Simulation summary

The reaction O-H* + Ru(EtCp)(NC4H4) → O-Ru(NC4H4)* + EtCpH (Ru(EtCp)(NC4H4) = (ethylcyclopentadienyl)(pyrrolyl)ruthenium) on SiOCH, modeled as methylated amorphous SiO2 with 2.8 Si-CH3 and 1.4 OH per nm² (1.45 nm² cell, gas at 10 Pa) was studied in transition-state theory on HSE06-D3(BJ)//r2SCAN+rVV10 (remark: r2SCAN+rVV10 missed its lab check on sticking probabilities; a lower path may exist; one patch of a glass that a learned potential made; the slab may have a lower form), where its log10 of the rate constant of the reaction from the adsorbed state in s⁻¹ (250 °C) equals -12.4. Within transition-state theory on optB88-vdW//r2SCAN+rVV10, the reaction Mo(NMe2)4 → Mo(NMe2)3* + NMe2* (Mo(NMe2)4 = tetrakis(dimethylamido)molybdenum) at a full inhibitor layer of aniline (bound by aniline → C6H6N* + ½ H2; 2.7 per nm²) on pristine W(110) (1.48 nm² cell, gas at 10 Pa) (remark: not checked against measurements; from a constrained structure, not a true saddle; its electronic state is in doubt; with estimated vibrations) is found to have a log10 of the rate constant of the reaction from the adsorbed state in s⁻¹ (250 °C) of -31.3. The reaction Ru(tmm)(CO)3 → Ru(tmm)(CO)2* + CO* (Ru(tmm)(CO)3 = tricarbonyl(trimethylenemethane)ruthenium) at a full inhibitor layer of methanesulfonic acid (bound by MeSO3H → CH3SO3* + ½ H2; 5.4 per nm²), less one molecule per cell, on pristine Cu(111) (1.48 nm² cell, gas at 10 Pa) was studied in transition-state theory on rev-vdW-DF2//r2SCAN+rVV10 (remark: not checked against measurements; from a constrained structure, not a true saddle; the inhibitors move aside, over an unknown barrier; the reference layer relaxed to a lower form; with estimated vibrations), where its log10 of the rate constant of the reaction from the adsorbed state in s⁻¹ (250 °C) equals -8.6. Within transition-state theory on HSE06-D3(BJ)//r2SCAN+rVV10, the reaction [C6H6N]* + HfCp(OMe)3 → OMe* + [C6H6N]Hf(C5H5)(OMe)2 (HfCp(OMe)3 = (cyclopentadienyl)trimethoxohafnium) at a full inhibitor layer of aniline (bound by aniline + OH* → C6H6N* + H2O; 4.2 per nm²), less one molecule per cell, on a-HfO2 with an OH site density of 6.7 sites/nm² (1.19 nm² cell, gas at 10 Pa) (remark: not checked against measurements; from a constrained structure, not a true saddle; one patch of a glass that a learned potential made; the products lie above the transition state; with estimated vibrations) is found to have a log10 of the rate constant of the reaction from the adsorbed state in s⁻¹ (250 °C) of -6.4. Within transition-state theory on optB88-vdW//r2SCAN+rVV10, the reaction ZnEt2 → ZnEt* + Et* (ZnEt2 = diethylzinc) at a full inhibitor layer of aniline (bound by aniline → C6H6N* + ½ H2; 4.5 per nm²) on clean TiN (100) facet (1.78 nm² cell, gas at 10 Pa) (remark: not checked against measurements; with estimated vibrations) is found to have a log10 of the rate constant of the reaction from the adsorbed state in s⁻¹ (250 °C) of -6.8. The reaction Mo(cht)(CO)2* + H2 → MoH(CO)2(cht·H)* on β-Si3N4(0001) with 6.0 OH and 6.0 NH per nm², carrying the product of Mo(cht)(CO)3 → Mo(cht)(CO)2* + CO (1.50 nm² cell, gas at 10 Pa) was studied in transition-state theory on ωB97M-V//r2SCAN+rVV10 (remark: not checked against measurements; an approximate top, which may be no true saddle; the precursor's own reaction is doubtful; the slab has a lower form; with estimated vibrations), where its log10 of the rate constant of the reaction from the adsorbed state in s⁻¹ (250 °C) equals -4.3. Within transition-state theory on rev-vdW-DF2//r2SCAN+rVV10, the reaction RuCp2 → Ru(C5H5)* + C5H5* (RuCp2 = bis(cyclopentadienyl)ruthenium) on adsorbate-free (010) face of NiSi (Miller indices referred to the Pnma cell with b shortest) (1.13 nm² cell, gas at 10 Pa) (remark: this method missed its lab check on sticking probabilities; a higher saddle may lie on the way; a structure isn't fully relaxed; crowded by its periodic images; the adsorbed molecule has a nearly broken bond; the path was followed in a higher electronic state; the slab has a lower form) is found to have a log10 of the rate constant of the reaction from the adsorbed state in s⁻¹ (250 °C) of -0.6. Within transition-state theory on optB88-vdW//r2SCAN+rVV10, the reaction MoF6 → MoF5* + F* at a full inhibitor layer of (dimethylamino)trimethylsilane (bound by SiMe3(NMe2) + H* → SiC3H9* + C2H7N; 2.7 per nm²) on amorphous Al2O3 with 7.2 OH per nm² (1.11 nm² cell, gas at 10 Pa) (remark: not checked against measurements; one patch of a glass that a learned potential made; the slab has a lower form; with estimated vibrations) is found to have a log10 of the rate constant of the reaction from the adsorbed state in s⁻¹ (400 °C) of -7.5. The reaction O-H* + Hf(NMe2)4 → O-Hf(NMe2)3* + HNMe2 (Hf(NMe2)4 = tetrakis(dimethylamido)hafnium) at a full inhibitor layer of butanethiol (bound by BuSH + OH* → C4H9S* + H2O; 5.8 per nm²), less one molecule per cell, on La2O3(0001) (hexagonal, hydroxylated, 10.0 OH/nm²) (1.20 nm² cell, gas at 10 Pa) was studied in transition-state theory on ωB97M-V//r2SCAN+rVV10 (remark: not checked against measurements; from a constrained structure, not a true saddle; the slab has a lower form; the surface has many forms, and lower ones may exist; with estimated vibrations), where its log10 of the rate constant of the reaction from the adsorbed state in s⁻¹ (250 °C) equals -39.8. Within transition-state theory on rev-vdW-DF2//r2SCAN+rVV10, the reaction [C8H17S]* + Hf(NMe2)4 → NMe2* + [C8H17S]Hf(NMe2)3 (Hf(NMe2)4 = tetrakis(dimethylamido)hafnium) at a full inhibitor layer of 1-octanethiol (bound by OctSH → C8H17S* + ½ H2; 5.7 per nm²) on pristine Ru(0001) (1.57 nm² cell, gas at 10 Pa) (remark: not checked against measurements; an inhibitor lifts off the surface, over an unknown barrier; from a constrained structure, not a true saddle; with estimated vibrations) is found to have a log10 of the rate constant of the reaction from the adsorbed state in s⁻¹ (250 °C) of -75.6. The reaction HfCl4 → HfCl3* + Cl* at a full inhibitor layer of butanethiol (bound by BuSH → C4H9S* + ½ H2; 5.0 per nm²), less one molecule per cell, on Mo(110), with half a layer of O in threefold hollows (2×1) (1.82 nm² cell, gas at 10 Pa) was studied in transition-state theory on optB88-vdW//r2SCAN+rVV10 (remark: not checked against measurements; from a constrained structure, not a true saddle; the inhibitors move aside, over an unknown barrier; the reference layer relaxed to a lower form; the top may be a constrained point on the way into the layer; with estimated vibrations), where its log10 of the rate constant of the reaction from the adsorbed state in s⁻¹ (250 °C) equals 10.8. Within transition-state theory on optB88-vdW//r2SCAN+rVV10, the reaction O-[C3H9Si]* + Ru(EtCp)2 → O-Ru(EtCp)* + [C3H9Si]EtCp (Ru(EtCp)2 = bis(ethylcyclopentadienyl)ruthenium) at a full inhibitor layer of (dimethylamino)trimethylsilane (bound by SiMe3(NMe2) + H* → SiC3H9* + C2H7N; 2.8 per nm²), less one molecule per cell, on hydroxylated wurtzite ZnO(0001), with 5.6 bridging OH per nm² (1.44 nm² cell, gas at 10 Pa) (remark: not checked against measurements; from a constrained structure, not a true saddle; the polar slab has an unscreened field; with estimated vibrations) is found to have a log10 of the rate constant of the reaction from the adsorbed state in s⁻¹ (250 °C) of -33.5. Within transition-state theory on optB88-vdW//r2SCAN+rVV10, the reaction Ru(tmm)(CO)3 → Ru(tmm)(CO)3* (between the inhibitors; Ru(tmm)(CO)3 = tricarbonyl(trimethylenemethane)ruthenium) at a full inhibitor layer of trimethoxy(propyl)silane (bound by Si(nPr)(OMe)3 → SiC6H15O3* + ½ H2; 1.4 per nm²) on bare Co(0001) (1.47 nm² cell, gas at 10 Pa) (remark: not checked against measurements; from a constrained structure, not a true saddle; the top may be a constrained point on the way into the layer; with estimated vibrations) is found to have a log10 of the rate constant of the reaction from the adsorbed state in s⁻¹ (250 °C) of 7.6. Within transition-state theory on HSE06-D3(BJ)//r2SCAN+rVV10, the reaction O-[C5H13O2Si]* + MoCl5 → O-MoCl4* + [C5H13O2Si]Cl* at a full inhibitor layer of trimethoxy(propyl)silane (bound by Si(nPr)(OMe)3 + H* → SiC5H13O2* + CH4O; 2.3 per nm²), less one molecule per cell, on hydroxylated m-ZrO2(-111), bridging OH coverage 4.5 nm⁻² (1.33 nm² cell, gas at 10 Pa) (remark: not checked against measurements; an unconfirmed saddle; other bonds change too; with estimated vibrations) is found to have a log10 of the rate constant of the reaction from the adsorbed state in s⁻¹ (400 °C) of 6.4. The reaction Ge-H* + Ru(tmm)(CO)3 → Ge-Ru(CO)3(tmm·H)* (Ru(tmm)(CO)3 = tricarbonyl(trimethylenemethane)ruthenium) at a full inhibitor layer of (dimethylamino)trimethylsilane (bound by SiMe3(NMe2) + H* → SiC3H9* + C2H7N; 3.3 per nm²), less one molecule per cell, on Si0.5Ge0.5(100) with OH on each dimer's Si and H on its Ge, on alternate sides of the row (1.22 nm² cell, gas at 10 Pa) was studied in transition-state theory on optB88-vdW//r2SCAN+rVV10 (remark: not checked against measurements; from a constrained structure, not a true saddle; one random arrangement of the alloy; with estimated vibrations), where its log10 of the rate constant of the reaction from the adsorbed state in s⁻¹ (250 °C) equals -1.0. Within transition-state theory on HSE06-D3(BJ)//r2SCAN+rVV10, the reaction O-H* + Mo(C6H6)2 → O-Mo(C6H6)(C6H6·H)* on wurtzite CoO(0001) with 5.7 bridging OH per nm² (a model of cobalt's native oxide) (1.40 nm² cell, gas at 10 Pa) (remark: r2SCAN+rVV10 missed its lab check on sticking probabilities; a lower path may exist; with estimated vibrations) is found to have a log10 of the rate constant of the reaction from the adsorbed state in s⁻¹ (250 °C) of -4.1.